DFT results

[a collision-limit estimate on ωB97M-V//PBE0-D3(BJ)] the gas-phase reaction Ir(thd)(CO)2 → Ir(thd)(CO) + CO, thd: 2,2,6,6-tetramethyl-3,5-heptanedionato (remark: not checked against measurements): log10 of an upper bound on the high-pressure rate constant in s⁻¹ at 200 °C = -11.7, log10 of an upper bound on the high-pressure rate constant in s⁻¹ at 300 °C = -6.4, log10 of an upper bound on the high-pressure rate constant in s⁻¹ at 400 °C = -2.7
[a collision-limit estimate on CCSD(T)//PBE0-D3(BJ)] gas-phase reaction PH2(NCO) → PH2 + NCO (remark: not checked against measurements): log10 of an upper bound on the high-pressure rate constant in s⁻¹ at 200 °C = -20.0, log10 of an upper bound on the high-pressure rate constant in s⁻¹ at 300 °C = -13.4, log10 of an upper bound on the high-pressure rate constant in s⁻¹ at 400 °C = -8.7
[a collision-limit estimate on CCSD(T)//PBE0-D3(BJ)] gas-phase reaction Lu(NH2)3 → Lu(NH2)2 + NH2 (remark: not checked against measurements): log10 of an upper bound on the high-pressure rate constant in s⁻¹ at 200 °C = -25.4, log10 of an upper bound on the high-pressure rate constant in s⁻¹ at 300 °C = -17.8, log10 of an upper bound on the high-pressure rate constant in s⁻¹ at 400 °C = -12.4
[a collision-limit estimate on ωB97M-V//PBE0-D3(BJ)] the gas-phase reaction SeCl(OiPr) → SeCl + OiPr (remark: not checked against measurements): log10 of an upper bound on the high-pressure rate constant in s⁻¹ at 200 °C = -7.2, log10 of an upper bound on the high-pressure rate constant in s⁻¹ at 300 °C = -2.7, log10 of an upper bound on the high-pressure rate constant in s⁻¹ at 400 °C = 0.4
[a collision-limit estimate on CCSD(T)//PBE0-D3(BJ)] gas-phase reaction WCl4(NH2)2 → WCl4(NH2) + NH2 (remark: not checked against measurements): log10 of an upper bound on the high-pressure rate constant in s⁻¹ at 200 °C = -4.9, log10 of an upper bound on the high-pressure rate constant in s⁻¹ at 300 °C = -0.7, log10 of an upper bound on the high-pressure rate constant in s⁻¹ at 400 °C = 2.3
[a collision-limit estimate on ωB97M(2)//PBE0-D3(BJ)] gas-phase reaction MgCp(SiH3) → MgCp + SiH3 (remark: not checked against measurements): log10 of an upper bound on the high-pressure rate constant in s⁻¹ at 200 °C = -9.4, log10 of an upper bound on the high-pressure rate constant in s⁻¹ at 300 °C = -4.6, log10 of an upper bound on the high-pressure rate constant in s⁻¹ at 400 °C = -1.2
[a collision-limit estimate on r²SCAN-D4//PBE0-D3(BJ)] gas-phase reaction InH2(iPr) → InH2 + iPr (remark: not checked against measurements): log10 of an upper bound on the high-pressure rate constant in s⁻¹ at 200 °C = -3.3, log10 of an upper bound on the high-pressure rate constant in s⁻¹ at 300 °C = 0.4, log10 of an upper bound on the high-pressure rate constant in s⁻¹ at 400 °C = 3.1
[a collision-limit estimate on CCSD(T)//PBE0-D3(BJ)] the gas-phase reaction BCl2(acac) → BCl2 + acac, acac: acetylacetonato (remark: not checked against measurements): log10 of an upper bound on the high-pressure rate constant in s⁻¹ at 200 °C = -40.0, log10 of an upper bound on the high-pressure rate constant in s⁻¹ at 300 °C = -29.4, log10 of an upper bound on the high-pressure rate constant in s⁻¹ at 400 °C = -21.9
[a collision-limit estimate on CCSD(T)//PBE0-D3(BJ)] the gas-phase reaction AlBr3(NCMe) → AlBr3 + MeCN, NCMe: acetonitrile (remark: not checked against measurements): log10 of an upper bound on the high-pressure rate constant in s⁻¹ at 200 °C = 5.2, log10 of an upper bound on the high-pressure rate constant in s⁻¹ at 300 °C = 7.4, log10 of an upper bound on the high-pressure rate constant in s⁻¹ at 400 °C = 8.9
[a collision-limit estimate on PBE0-D3(BJ)] gas-phase reaction Ni(iPrCp)2 → Ni(iPrCp) + iPrCp (remark: not checked against measurements): log10 of an upper bound on the high-pressure rate constant in s⁻¹ at 200 °C = -17.3, log10 of an upper bound on the high-pressure rate constant in s⁻¹ at 300 °C = -10.6, log10 of an upper bound on the high-pressure rate constant in s⁻¹ at 400 °C = -5.9
[a collision-limit estimate on CCSD(T)//PBE0-D3(BJ)] gas-phase reaction SiH3(OtBu) → SiH2(OtBu) + H (remark: not checked against measurements): log10 of an upper bound on the high-pressure rate constant in s⁻¹ at 200 °C = -25.8, log10 of an upper bound on the high-pressure rate constant in s⁻¹ at 300 °C = -18.4, log10 of an upper bound on the high-pressure rate constant in s⁻¹ at 400 °C = -13.1
[a collision-limit estimate on r²SCAN-D4//PBE0-D3(BJ)] gas-phase reaction Sn(iPr-amd)2 → Sn(iPr-amd) + iPr-amd, iPr-amd: N,N'-diisopropylacetamidinato (remark: not checked against measurements): log10 of an upper bound on the high-pressure rate constant in s⁻¹ at 200 °C = -8.5, log10 of an upper bound on the high-pressure rate constant in s⁻¹ at 300 °C = -3.1, log10 of an upper bound on the high-pressure rate constant in s⁻¹ at 400 °C = 0.7
[a collision-limit estimate on ωB97M(2)//PBE0-D3(BJ)] gas-phase reaction BiCl2(OiPr) → BiCl2 + OiPr (remark: not checked against measurements): log10 of an upper bound on the high-pressure rate constant in s⁻¹ at 200 °C = -10.5, log10 of an upper bound on the high-pressure rate constant in s⁻¹ at 300 °C = -5.2, log10 of an upper bound on the high-pressure rate constant in s⁻¹ at 400 °C = -1.5
[a collision-limit estimate on CCSD(T)//PBE0-D3(BJ)] gas-phase reaction Sn(SiH3)Cl3 → SnCl3 + SiH3 (remark: not checked against measurements): log10 of an upper bound on the high-pressure rate constant in s⁻¹ at 200 °C = -11.4, log10 of an upper bound on the high-pressure rate constant in s⁻¹ at 300 °C = -6.2, log10 of an upper bound on the high-pressure rate constant in s⁻¹ at 400 °C = -2.6
[a collision-limit estimate on CCSD(T)//PBE0-D3(BJ)] the gas-phase reaction Sn(NMe2)3 → Sn(NMe2)2 + NMe2 (remark: not checked against measurements): log10 of an upper bound on the high-pressure rate constant in s⁻¹ at 200 °C = 10.6, log10 of an upper bound on the high-pressure rate constant in s⁻¹ at 300 °C = 12.1
[a collision-limit estimate on r²SCAN-D4//PBE0-D3(BJ)] gas-phase reaction Sr(triaz)2 → Sr(triaz) + triaz, triaz: 1,3-diisopropyltriazenido (remark: not checked against measurements): log10 of an upper bound on the high-pressure rate constant in s⁻¹ at 200 °C = -20.5, log10 of an upper bound on the high-pressure rate constant in s⁻¹ at 300 °C = -13.3, log10 of an upper bound on the high-pressure rate constant in s⁻¹ at 400 °C = -8.3